Calculated properties

Within hybrid DFT (HSE06), InGa3P4 (P3m1, No. 156) (-3% (10-10) biaxial strain, out-of-plane dimension fixed) is found to have a theoretical VBM–CBM gap of 1.6 eV.

When unstrained HgGa2Se4 (defect chalcopyrite, I-4) is measured, the band gap is 1.95 eV (298 K). Within AM05, defect chalcopyrite HgGa2Se4 (I-4) (+2% uniaxial strain along [001]) is found to have a theoretical VBM–CBM gap of 1.0 eV.

In experiments on Ga0.5In0.5Sb (alloy, F-43m), the band gap is 0.34 eV. InGaSb2 (P4/mmm) was studied in DFT (r2SCAN), where its theoretical VBM–CBM gap equals 0.0 eV.

Mo2O3 (R-3c, No. 167) (uniaxially strained by +2% along [11-20]) was studied in hybrid DFT (HSE06), where its theoretical VBM–CBM gap equals 0.0 eV.

Within DFT-PBEsol, Mn5B2 (C2/c, No. 15) (in the unit cell of Mn5C2) is found to have a theoretical VBM–CBM gap of 0.0 eV.

CoCd (P6/mmm, No. 191) (parallel spins) was studied in MS-PBEl, where its theoretical VBM–CBM gap equals 0.0 eV.

Within DFT (LDA), HfCr4Al3 (P4/mmm) is found to have a theoretical VBM–CBM gap of 0.0 eV.

Y2Ga4AlBN8 (Amm2) was studied in hybrid DFT (HSE06), where its theoretical VBM–CBM gap equals 2.4 eV.

Within DFT (r2SCAN), V7Rh (Im-3m, No. 229) is found to have a theoretical VBM–CBM gap of 0.0 eV.

Within HSE06+D3(BJ), Ti3STe5 (P3m1, No. 156) (in the unit cell of Hf3STe5) is found to have a theoretical VBM–CBM gap of 0.0 eV.

Within DFT (r2SCAN), Cd6S2Se3Te (Pm, No. 6) is found to have a theoretical VBM–CBM gap of 0.8 eV.

Within hybrid DFT (HSE06), La5V2O12 (C2/m, No. 12) ((110)-layered antiferromagnetic order) is found to have a theoretical VBM–CBM gap of 2.7 eV.

Cs2PbHgCl6 (Fm-3m, No. 225) was studied in DFT (r2SCAN), where its theoretical VBM–CBM gap equals 1.6 eV.

BeMn3Te4 (P-4m2, No. 115) was studied in PBEsol+DMFT (remark: not the ground state), where its theoretical VBM–CBM gap equals 2.2 eV.

C2H4P4 (Cc, No. 9) was studied in HSE06+D3(BJ), where its theoretical VBM–CBM gap equals 1.8 eV.

GaSc3N4 (Imm2, No. 44) was studied in revTPSS, where its theoretical VBM–CBM gap equals 1.2 eV.

Na2CrO4 (R-3, No. 148) (+0.5% isotropic strain within the (0001) plane) was studied in rVV10, where its theoretical VBM–CBM gap equals 2.9 eV.

Within rVV10, Si2H4O2SSe (Pc, No. 7) (pressurized to 3 GPa) is found to have a theoretical VBM–CBM gap of 2.9 eV.

CdAg3 (P6_3/mmc, No. 194) (+1.5% isotropic strain within the (0001) plane) was studied in DFT (r2SCAN), where its theoretical VBM–CBM gap equals 0.0 eV.

Ca8BiAsTe4Br2 (C222, No. 21) was studied in CAM-B3LYP, where its theoretical VBM–CBM gap equals 4.0 eV.

TiMoCo (P3m1) was studied in PBEsol+DMFT, where its theoretical VBM–CBM gap equals 0.0 eV.

Bi2SeO6 (Ccce) was studied in hybrid DFT (HSE06), where its theoretical VBM–CBM gap equals 3.4 eV.

Within r2SCAN+SOC, Zn3SnHg2S6 (P1) is found to have a theoretical VBM–CBM gap of 0.9 eV.

Y2C3N6 (R-3c, No. 167) (+1.2% isotropic strain within the (0001) plane) was studied in hybrid DFT (HSE06), where its theoretical VBM–CBM gap equals 5.3 eV.

Cs2PdS2 (Cmc21) was studied in PBE0, where its theoretical VBM–CBM gap equals 2.9 eV.

Zr3TiO8 (P-43m, No. 215) (-2.4% isotropic strain within the (001) plane) was studied in LDA+U, where its theoretical VBM–CBM gap equals 3.6 eV.

Measurements on SnO2 (phase not stated) find a band gap of 3.5 eV (before swift heavy ion irradiation). SnO2 (Ama2, No. 40) was studied in hybrid DFT (HSE06), where its theoretical VBM–CBM gap equals 4.0 eV.

Within hybrid DFT (HSE06), SrNiSb2O6 (R3, No. 146) (in the unit cell of SrPdSb2O6) is found to have a theoretical VBM–CBM gap of 1.8 eV.

Sr2RuCuZn6 (C2/m) (+3% biaxial strain in the (001) plane, other dimensions held) was studied in hybrid DFT (HSE06), where its theoretical VBM–CBM gap equals 0.0 eV.

Experimentally, Bi2Te3 (rhombohedral) has a band gap of 0.15 eV (approximate). Within hybrid DFT (HSE06), Bi2Te3 (R-3c, No. 167) is found to have a theoretical VBM–CBM gap of 0.8 eV.

Cs2CeCl6 (Fm-3m, No. 225) was studied in PBEsol+SOC, where its theoretical VBM–CBM gap equals 1.7 eV.

ScGaN2 (Cm, No. 8) (in the unit cell of ScAlN2) was studied in B3LYP, where its theoretical VBM–CBM gap equals 2.4 eV.